Computed values

r2SCAN meta-GGA run on InGaZnO4 in a low-density amorphous state at 4.75 g/cm³, In atom (bonded to 5 O; 2.72 Å from the defect) at interstitial H (charge -1; as a hydroxyl; nearest metals Zn at 2.5 Å, In at 2.7 Å, In at 2.7 Å, Ga at 2.9 Å and Ga at 3.6 Å) (remark: not checked against measurements; a learned potential made the glass; it may ionize in a larger cell; metals trap two of the electrons, and in HSE06 such forms are almost never as stable as charge +1; without the cell's charged background, about 0.2 eV higher per unit of positive charge; with the core hole its sign may differ) finished: initial-state ΔBE(In 1s) vs. the In mean in the defect-free film = -0.37 eV, change in the atom's initial-state In 1s binding energy on introducing the defect = 0.04 eV
ωB97M-V/SMD//B3LYP-D4 run on HF-promoted Si–N hydrolysis of the silicon nitride model cluster Si(NHSiH3)2(OH)-NHSiH3 in water, associative attack at 1 molar etchant, with 3 more water molecules included explicitly (remark: this method missed its lab check; in ωB97M-V/SMD it lies below a neighboring minimum, so is no barrier from that side) finished: ΔG‡ of the second TS (Si–N scission with H transfer, 25 °C) measured from the separated reactants = 41.2 kJ/mol
rev-vdW-DF2 run on adsorbed CH2CCH2 species on the N-terminated (10-11) facet of ε-phase TaN finished: adsorption-induced change in zero-point energy = 0.04 eV, q_Bader(ads) = -1.35 e, adsorbate-induced work function change, one adsorbate per 1.12 nm² = -0.01 eV, highest unscaled harmonic adsorbate frequency ω_max = 3028 cm^-1
PBEsol (partly with r2SCAN force constants) + T-matrix and Boltzmann transport run on zinc-blende BAs, titanium dopant on a boron site (TiB), q = 0, S = 1/2, Ti displaced from the lattice site, akin to an interstitial–vacancy complex, defect density 1e20 cm⁻³ (remark: the same calculation in r2SCAN missed its lab check; leaves out scattering by the defect's spin or reorientation; rough, as its electronic state depends on the k-points; sensitive to a small gap between the defect's levels) finished: lattice thermal conductivity at 300 K with defect scattering from the mass difference only = 394 W/(m·K), lattice thermal conductivity at 300 K with defect scattering from force-constant changes only = 77.7 W/(m·K)
ωB97M-V//ωB97X-D3(BJ) run on gaseous B(vinyl)3, name: trivinylborane finished: C 2p weight in the excess-electron MO of the relaxed anion = 63 %, B 2p weight in the excess-electron MO of the relaxed anion = 32 %, proportion of the added electron's orbital lying outside the occupied shells of the free atoms at the optimized anion geometry = 5 %, rms radius of the added electron's orbital at the anion equilibrium geometry = 2.5 Å
HSE06 hybrid DFT run on O vacancy in amorphous Ga–Zn–O with a cation ratio Ga:Zn of 5:1, sample #7, 174 atoms (remark: a learned potential made the glass; not checked against measurements) finished: long-range migration barrier from the lowest-energy site, charge state +2 = 1.33 eV
HSE06 hybrid DFT run on O-deficient site (V_O) with 2 H added, close to the a-Al2O3/a-InGa3Zn2O8 interface, a-Al2O3 side of interface 1, d = 5.2 Å (remark: one site in one model; a lower structure may be missing; the passivant doesn't stay bonded at the defect; not checked against measurements) finished: H binding energy, positive when bound, referenced to 2 separate H_i 4.1 Å into a-Al2O3, EF at the VBM of a-InGa3Zn2O8 = 0.04 eV, interstitial-H binding energy (positive if bound) relative to 2 separate H_i 4.1 Å into amorphous Al2O3, Fermi energy at the a-InGa3Zn2O8 gap center = 0.04 eV
collision theory for hard spheres 5 Å across run on gas-phase protolysis Cu(iPr-amd) + HCOOH → Cu(HCOO) + HiPr-amd, HiPr-amd: N,N'-diisopropylacetamidine, iPr-amd: N,N'-diisopropylacetamidinate (remark: not checked against measurements; no saddle was found, and the real rate may be far lower; the pair may be trapped as a complex) finished: log10 rate constant (upper bound, cm3 molecule-1 s-1, 100 °C, high-P limit) = -9.4, log10 rate constant (upper bound, cm3 molecule-1 s-1, 200 °C, high-P limit) = -9.4, log10 rate constant (upper bound, cm3 molecule-1 s-1, 300 °C, high-P limit) = -9.4, log10 rate constant (upper bound, cm3 molecule-1 s-1, 400 °C, high-P limit) = -9.3
transition-state theory on optB88-vdW//r2SCAN+rVV10 run on amorphous Si3N4 with 4.3 NH2 and 4.3 NH per 100 Å² of surface, reaction [C5H7O2]* + Hf(OtBu)4 → OtBu* + [C5H7O2]Hf(OtBu)3 (Hf(OtBu)4 = tetrakis(tert-butoxo)hafnium) at a full inhibitor layer of acetylacetone (enol) (bound by Hacac + NH2* → C5H7O2* + NH3; 3.4 per nm²), less one molecule per cell,, supercell area 1.16 nm², p_gas = 10 Pa (remark: not checked against measurements; crowded by its periodic images; from a constrained structure, not a true saddle; its edge-sharing tetrahedra may be unusually reactive; one patch of a glass that a learned potential made; the slab has a lower form; with estimated vibrations) finished: log10 of the surface reaction rate constant relative to the adsorbed state, k in s⁻¹, T = 250 °C = -33.5
r2SCAN+rVV10 run on otherwise H-covered (11-20) surface of 4H-SiC, reaction BH2* → BH* + H* (decomposition of an adsorbed fragment; the group's H moves to a surface C atom that is bonded to its site) at two bonded surface atoms (Si-BH2 and bare C), 1.07 nm² surface cell (remark: other bonds change too; the surface rearranged as it relaxed) finished: transition-state interatomic distance of the H–C bond made in the reaction = 1.47 Å, d(B–H) at the TS (bond cleaved) = 1.31 Å, lower bound on ν‡ (imaginary mode, absolute value) = 1137 cm^-1
r2SCAN+rVV10//rev-vdW-DF2 run on HCOO/Rh(211), surface cell area 1.07 nm² (remark: the slab's lower magnetic state isn't used) finished: mean formation energy per adsorbate at 7.5 per nm², referenced to H2O(g), CH4(g) and H2(g) = 1.28 eV, mean formation energy per adsorbate at 8.4 per nm², referenced to H2O(g), CH4(g) and H2(g) = 1.44 eV, mean formation energy per adsorbate at 9.4 per nm², referenced to H2O(g), CH4(g) and H2(g) = 1.70 eV, mean formation energy per adsorbate at 11.2 per nm², referenced to H2O(g), CH4(g) and H2(g) = 2.04 eV
harmonic transition-state theory on r2SCAN+rVV10//rev-vdW-DF2 run on surface decomposition of Ru(CO)* to Ru* + CO* over Ru(0001) (remark: the same calculation in rev-vdW-DF2 missed its lab check on barriers) finished: log10 k_fwd (s⁻¹) at 200 °C = 9.9, log10 k_fwd (s⁻¹) at 300 °C = 10.5, log10 k_fwd (s⁻¹) at 400 °C = 10.8, log10 of the reverse rate constant in s⁻¹ at 300 °C, per site at unit coverages = 8.3
r2SCAN-D4//PBE0-D3(BJ) run on gas-phase reaction ReCp(vtms)(CO)2 → ReCp(vtms)(CO) + CO, vtms: vinyltrimethylsilane (remark: not checked against measurements) finished: bond dissociation energy at 298 K (as an enthalpy) = 241.9 kJ/mol
HSE06 ΔSCF run on SiO2 on diamond(111), mean line of the regular C atoms inside the diamond in a stack (remark: one small model of the interface) finished: core-level C 1s binding energy (from the valence band maximum of diamond, calibrated to one measured line) = 284.44 eV
HSE06 on r2SCAN geometries run on amorphous InGaZnO_x (In/Ga/Zn molar ratio 2/1/2), O atom (bonded to 2 In and 1 Ga; 2.79 Å from the defect) at an O vacancy (charge 0; the missing O was bonded to 1 In and 3 Zn; nearest metals Zn at 1.5 Å, Zn at 1.6 Å, In at 2.0 Å, Zn at 3.1 Å and Ga at 3.6 Å) (remark: such values missed their lab check; a learned potential made the glass) finished: ¹⁷O C_Q = 5.76 MHz
r2SCAN+rVV10 run on AlCl3 adsorbed on TiN(111) terminated by a complete O layer on the sites of the next N layer, coverage 1.08 × 10¹⁴ cm⁻², molecular state (remark: an idealized termination; a bond of the surface opens) finished: total Bader charge summed over the adsorbate atoms, net of nuclear charge = 0.17 e, ΔΦ = -0.02 eV
rev-vdW-DF2 run on OH-terminated amorphous SiO2 (4.1 OH nm⁻²), band of the O-H stretch of hydrogen-bonded OH bonded to Si (the highest in wavenumber of 3 such; one mode per cell) at the reacting site before the step O-H* + HfCl4 → O-HfCl3* + HCl, cell area 1.5 nm² (remark: one small patch, and a learned potential made the glass) finished: average interatomic distance in the bonds that stretch = 0.980 Å
PBEsol at r2SCAN's lattice run on monoclinic HfO2, lutetium-silicon pair (LuHf–SiHf), charge -1, C1 symmetry, local vibrational mode: the 2nd highest of 2, mainly a stretch of O-Si (remark: its lab check passed, but had no case like this; may lie within the host's longitudinal optical band) finished: harmonic vibrational frequency = 831 cm^-1
DLPNO-CCSD(T)/CBS//B3LYP-D4 plus ωB97M-V/SMD solvation run on hydrolytic scission of the Si–Si bond of the silicon model cluster Si(SiH3)F2-SiH3 in water with F⁻ assistance, associative attack at 1 molar etchant, with 3 more water molecules included explicitly (remark: this method missed its lab check; the change with temperature is unreliable) finished: log10 of the Eyring rate constant per bond (s⁻¹) at 80 °C and 1 M etchant = 1.1
r2SCAN+rVV10 run on substrate-free film of 10 cation layers cut parallel to (11-20) from a wurtzite-type GaN crystal (P63mc), 3 HF adsorbed on each surface per 29 Å² cell (remark: not checked against measurements; some molecules are loosely bound and turn easily; sensitive to the arrangement of H) finished: d_7,8 (cation layers numbered from the higher-E_vac surface) = 1.641 Å, d_8,9 (cation layers numbered from the higher-E_vac surface) = 1.481 Å, d_9,10 (cation layers numbered from the higher-E_vac surface) = 1.874 Å
r2SCAN+rVV10//rev-vdW-DF2 run on CH3CH(CH)NCH adsorbed on the Al/Co-terminated CoAl(110) surface (remark: the same calculation in rev-vdW-DF2 missed its lab check; the slab's lower magnetic state isn't used) finished: formation energy E_f with respect to gaseous CH4, NH3 and H2 = 4.02 eV
B2GP-PLYP-D3(BJ)//ωB97X-D3(BJ) run on the gas-phase dissociation Si(GeH3)Cl3 → Si(GeH3)Cl2 + Cl (remark: not checked against measurements) finished: bond dissociation energy at 0 K = 4.53 eV
optB88-vdW//r2SCAN+rVV10 run on AlN(0001) with every outermost Al atom capped, 75% by NH2 and 25% by NH3, reaction Ru(cymene)(chd) → Ru(cymene)* + chd (Ru(cymene)(chd) = (1,3-cyclohexadiene)(p-cymene)ruthenium), 1.00 nm² supercell (remark: r2SCAN+rVV10 missed its lab check on barriers; a lower path may exist; from a constrained structure, not a true saddle; the polar slab has an unscreened field) finished: transition-state energy referenced to the reactants at infinite separation = 1.65 eV
PBE0-D3(BJ)/SMD//B3LYP-D4 with 12 explicit outer waters run on the aqueous equilibrium [Pb(H2O)6]²⁺ ⇌ [Pb(OH)(H2O)4]⁺ + H2O + H⁺ (remark: the same calculation in ωB97M-V/SMD missed its lab check; the method's mean absolute error on like measurements is 2.2 log units) finished: negative base-10 logarithm of the acid dissociation constant at 25 °C = 4.5
r2SCAN+rVV10 run on fluorinated monoclinic HfO2(-111), with 18.3 F per nm², reaction Hf(py)2* + 4 F* → Hf vacancy + HfF4(py)2(g) (py = pyridine) at a top Hf atom (originally bonded to already come out onto the surface, 6.3 Å from its site, and has 6 F), in a rebuilt form of the surface, 1.31 nm² cell (remark: not checked against measurements; crowded by its periodic images; the surface has many rebuilt forms, and lower ones may exist; the surface is metastable, as it has a lower form) finished: ΔE_des of the etch product = 4.25 eV
rev-vdW-DF2 run on elementary step OC(O)C(O)CC(O)O* + * → CC(O)C(O)O* + CO2* on Cu(111) finished: C···C distance in the TS, breaking bond = 2.07 Å, transition-state imaginary-mode wavenumber with immobile slab atoms, sign dropped = 312 cm^-1, q_ads(TS), net Bader charge = -1.79 e, E_ZPE(TS) − E_ZPE(IS) = -0.05 eV
HSE06+D3(BJ)//r2SCAN+rVV10 run on clean α-MoO3(010) surface with an adsorbed Rh_2 cluster, most stable structure located, not reacted with the substrate (remark: the same calculation in r2SCAN+rVV10 missed its lab check; an atom lies within the surface; the program warned about an electronic state) finished: Eb = [n E_adatom/slab − E_cluster/slab − (n − 1) E_slab]/n = 0.02 eV, single-atom removal energy, referenced to an isolated adatom on the surface = 0.05 eV, energy released per atom on forming the adsorbed cluster from free gas-phase atoms (positive if exothermic) = 2.93 eV
scalar-relativistic r2SCAN run on an isolated pair of neutral Sc and Ta atoms, lowest electronic state found finished: HOMO eigenvalue at an interatomic distance of 2.2 Å = -3.20 eV
harmonic transition-state theory on optB88-vdW//rev-vdW-DF2 run on the reaction CH3C(O)CC(CH3)O* → CH3C(O)CC(CH2)O* + H* on Ir(211) (remark: the same calculation in rev-vdW-DF2 missed its lab check on barriers; the barrier may be too low, as DFT didn't follow the whole path) finished: log10 k_fwd (s⁻¹) at 200 °C = 4.2, log10 k_fwd (s⁻¹) at 300 °C = 5.6, log10 k_fwd (s⁻¹) at 400 °C = 6.6, log10 of the reverse rate constant in s⁻¹ at 300 °C, per site at unit coverages = 4.9
ωB97M(2)//PBE0-D3(BJ) run on gas-phase reaction AsH2(NHtBu) → AsH2(NH2) + Me2C=CH2 (remark: not checked against measurements) finished: reaction enthalpy at 298 K = 71.5 kJ/mol
rev-vdW-DF2 run on the reaction CHNH2* → CNH2* + H* on Si-terminated MnP-type RhSi(011) (axes b < a < c) finished: d(C–H) at the transition state for the bond being cleaved = 1.75 Å, transition-state imaginary-mode wavenumber with immobile slab atoms, sign dropped = 617 cm^-1, q_ads(TS), net Bader charge = -0.60 e, E_ZPE(TS) − E_ZPE(IS) = -0.18 eV
r2SCAN + T-matrix and Boltzmann transport run on Ge, chromium substitutional (CrGe), defect conc. 1E20/cm3, q = -1, 3 unpaired e⁻, excl. free-carrier scattering (remark: this method missed its lab check on dopants that give free carriers; leaves out scattering by the defect's spin or reorientation) finished: average phonon-defect relaxation rate 1/τ at 0.5 THz, mass mismatch only = 0.00087 ns⁻¹, average phonon-defect relaxation rate 1/τ at 1 THz, mass mismatch only = 0.015 ns⁻¹, average phonon-defect relaxation rate 1/τ at 1.5 THz, mass mismatch only = 0.10 ns⁻¹, average phonon-defect relaxation rate 1/τ at 2 THz, mass mismatch only = 0.73 ns⁻¹, average phonon-defect relaxation rate 1/τ at 3 THz, mass mismatch only = 3.2 ns⁻¹, average phonon-defect relaxation rate 1/τ at 4 THz, mass mismatch only = 2.0 ns⁻¹